Calculated properties

We ran r2SCAN meta-GGA on Al4Li in F-43m and found that its net magnetization is 0.00 Bohr magnetons per atom.

We ran DFT (PBE) on GaCuNiSc in F-43m and found that its compression modulus is 117 GPa.

We ran r2SCAN+U on TaFeZn2O6 in R3 and found that its maximum local moment m_max is 3.99 Bohr magnetons, its μ_0M_s is 0.00 T and its energy change from FM to the most stable non-FM ordering is -9 meV per magnetic atom.

We ran r2SCAN+rVV10 on CuCs5O2S in P4/mmm and found that its enthalpy of formation is -1.20 eV atom⁻¹.

When BeMgTe2 in I-42d is calculated with HSE06 hybrid DFT, the calculated direct band gap is 2.86 eV.

When UPS in P4/nmm is calculated with r2SCAN+rVV10, the shear modulus G is 62 GPa and the E is 154 GPa.

We ran r2SCAN+U on alpha-MnO2 and found that its shear modulus G is 51 GPa and its E is 136 GPa.

We ran r2SCAN0 on LaKCs2Cl6 in R-3 and found that its calculated bandgap energy is 7.67 eV.